crystal & space group & system & method & remark & isotropic ¹⁷⁷Hf hyperfine coupling a [MHz] & axial ¹⁷⁷Hf hyperfine coupling b (A∥ = a + 2b) [MHz] \\
\hline
monoclinic HfO₂ & P2₁/c, #14 & pair made of a Zr atom occupying a Hf lattice site and an O vacancy (ZrHf–VO), charge -1, spin 1/2, on the O site with 4 Hf at a mean 2.20 Å, about C1 symmetry, nucleus: Hf with 6 O at 2.05 to 2.25 Å, 3.36 Å from the atom with the most spin & PBEsol on HSE06 geometries & hardly checked against measurements for such a metal; the orbital term is left out, and may be large; the isotropic part lacks core polarization & 29.1 & 3.46 \\